Calculated properties

compound; system; method; remark; result
amorphous In-Zn-O with In:Zn = 1:2; "O atom (bonded to 1 In and 2 Zn; 3.33 Å from the defect) at an O vacancy holding one H (charge -1; as H on metal; the missing O was bonded to 5 Zn; nearest metals Zn at 1.8 Å, Zn at 1.9 Å, Zn at 2.1 Å, Zn at 2.2 Å and Zn at 2.3 Å)"; DFT-r2SCAN; "such values missed their lab check; a learned potential made the glass; it may ionize in a larger cell; metals trap two of the electrons, and in HSE06 such forms are almost never as stable as charge +1"; "¹⁷O NMR quadrupolar coupling parameter C_Q 4.80 MHz; η (EFG) 0.37"
amorphous multicomponent oxide with In, Ga and Zn cations in a mole ratio of 4:1:1; "O atom (bonded to 2 In and 2 Ga; 2.66 Å from the defect) at interstitial H (charge -1; as a hydroxyl; nearest metals Zn at 2.4 Å, In at 2.6 Å, In at 2.7 Å, In at 3.0 Å and In at 3.3 Å)"; HSE06 on r2SCAN geometries; "such values missed their lab check; a learned potential made the glass; metals trap two of the electrons, and in HSE06 such forms are almost never as stable as charge +1; includes a lasting rearrangement of the glass"; ¹⁷O NMR quadrupolar coupling parameter C_Q 1.96 MHz
amorphous multicomponent oxide with In, Ga and Zn cations in a mole ratio of 3:1:1; "O atom (bonded to 1 In and 3 Zn; 2.77 Å from the defect) at an O vacancy with one H 2.1 Å away (charge -1; as H on metal; the missing O was bonded to 1 In and 3 Zn; the metals nearest to the vacant site are Zn at 1.6 Å, Zn at 1.9 Å, In at 2.0 Å, Zn at 2.7 Å and Zn at 3.3 Å)"; DFT-r2SCAN; "such values missed their lab check; a learned potential made the glass; it may ionize in a larger cell; metals trap two of the electrons, and in HSE06 such forms are almost never as stable as charge +1"; "¹⁷O NMR quadrupolar coupling parameter C_Q 2.69 MHz; η (EFG) 0.32"
amorphous In-Ga-O with In:Ga = 1:2; "O atom (bonded to 1 In and 2 Ga; 3.46 Å from the defect) at an O vacancy holding one H (charge -1; as H on metal; the missing O was bonded to 3 Ga; nearest metals Ga at 1.9 Å, Ga at 2.1 Å, Ga at 2.4 Å, Ga at 2.7 Å and Ga at 3.4 Å)"; DFT-r2SCAN; "such values missed their lab check; a learned potential made the glass; it may ionize in a larger cell; metals trap two of the electrons, and in HSE06 such forms are almost never as stable as charge +1; the sign means little, as η is near 1"; "¹⁷O NMR quadrupolar coupling parameter C_Q 5.04 MHz; η (EFG) 0.98"
amorphous multicomponent oxide with In, Ga and Zn cations in a mole ratio of 1:4:1; "O atom (bonded to 3 Ga and 1 Zn; 3.58 Å from the defect) at interstitial H (charge +1; as a hydroxyl; nearest metals Zn at 2.5 Å, Ga at 2.5 Å, Ga at 2.6 Å, Zn at 2.6 Å and Ga at 2.7 Å)"; LAK on r2SCAN geometries; "such values missed their lab check; a learned potential made the glass"; ¹⁷O NMR quadrupolar coupling parameter C_Q -2.41 MHz
amorphous In-Ga-O with In:Ga = 1:1; O atom (bonded to 3 In and 1 Ga at 1.90 to 2.32 Å), quenched structure 8, no defects; DFT-r2SCAN; "such values missed their lab check; a learned potential made the glass"; "¹⁷O NMR quadrupolar coupling parameter C_Q -2.84 MHz; η (EFG) 0.83"
amorphous multicomponent oxide with In, Ga and Zn cations in a mole ratio of 3:2:1; "O atom (bonded to 3 In and 1 Zn; 3.17 Å from the defect) at an O vacancy (charge +2; the missing O was bonded to 2 In and 1 Ga; nearest metals Ga at 2.1 Å, In at 2.4 Å, In at 2.4 Å, In at 3.5 Å and Ga at 3.7 Å)"; LAK on r2SCAN geometries; "such values missed their lab check; a learned potential made the glass"; ¹⁷O NMR quadrupolar coupling parameter C_Q -3.35 MHz
amorphous multicomponent oxide with In, Ga and Zn cations in a mole ratio of 2:1:3; "O atom (bonded to 2 In and 1 Zn; 1.63 Å from the defect) at interstitial H (charge -1; as a hydroxyl; nearest metals Ga at 2.3 Å, In at 2.7 Å, Zn at 2.7 Å, In at 2.9 Å and In at 3.0 Å)"; HSE06 on r2SCAN geometries; "such values missed their lab check; a learned potential made the glass; the structure isn't a minimum in HSE06; it may ionize in a larger cell; metals trap two of the electrons, and in HSE06 such forms are almost never as stable as charge +1"; ¹⁷O NMR quadrupolar coupling parameter C_Q 3.51 MHz
amorphous Ga-Zn-O with Ga:Zn = 2:1; "O atom (bonded to 2 Ga and 1 Zn; 2.41 Å from the defect) at interstitial H (charge +1; as a hydroxyl; nearest metals Ga at 2.3 Å, Ga at 2.5 Å, Ga at 2.5 Å, Ga at 2.7 Å and Zn at 2.8 Å)"; DFT-r2SCAN; "such values missed their lab check; a learned potential made the glass; includes a lasting rearrangement of the glass"; "¹⁷O NMR quadrupolar coupling parameter C_Q 5.28 MHz; η (EFG) 0.22"
amorphous In-Zn-O with In:Zn = 1:1; "O atom (bonded to 3 In and 1 Zn; 3.92 Å from the defect) at interstitial H (charge +1; as a hydroxyl; nearest metals In at 2.4 Å, Zn at 2.4 Å, In at 2.7 Å, Zn at 2.7 Å and In at 2.7 Å)"; HSE06 on r2SCAN geometries; "such values missed their lab check; a learned potential made the glass"; ¹⁷O NMR quadrupolar coupling parameter C_Q 2.23 MHz
amorphous Ga-Zn oxide (Ga:Zn = 5:1); O atom (bonded to 3 Ga at 1.84 to 1.90 Å), defect-free, quenched sample 5; HSE06 on r2SCAN geometries; "such values missed their lab check; a learned potential made the glass"; ¹⁷O NMR quadrupolar coupling parameter C_Q 5.96 MHz
amorphous multicomponent oxide with In, Ga and Zn cations in a mole ratio of 1:1:2; "O atom (bonded to 1 In, 1 Ga and 1 Zn; to 1 In, 1 Ga and 2 Zn without the defect; 1.48 Å from the defect) at interstitial H (charge -1; as a hydroxyl; nearest metals Ga at 2.3 Å, Ga at 2.4 Å, In at 2.8 Å, In at 2.8 Å and Zn at 2.9 Å)"; DFT-r2SCAN; "such values missed their lab check; a learned potential made the glass; it may ionize in a larger cell; metals trap two of the electrons, and in HSE06 such forms are almost never as stable as charge +1; includes a lasting rearrangement of the glass"; "¹⁷O NMR quadrupolar coupling parameter C_Q -3.84 MHz; η (EFG) 0.55"